We ran PBEsol ΔSCF on r2SCAN geometries on a Pt atom (bonded to 1 H at 1.76 Å and 9 Pt at 2.73 to 2.86 Å; bonded to the added H; 2.0 Å into the electrode from the electrode's outer plane) at interstitial H (3.8 Å into the electrode from the electrode's outer plane) in a stack of Pt(111)/monoclinic HfO2(010)/Pt(111) stack (remark: atoms' shifts narrowly missed their lab check; one small model of the interface; a lower structure may be missing) and found that its ΔE_B(Pt 4f) relative to the electrode-interior average without the defect is -0.01 eV, its Pt 4f initial-state shift with respect to the average binding energy in the electrode interior of the defect-free stack is -0.16 eV and its ΔE_B(Pt 4f), final-state component, with zero at the mean line inside the electrode of the defect-free stack is 0.15 eV.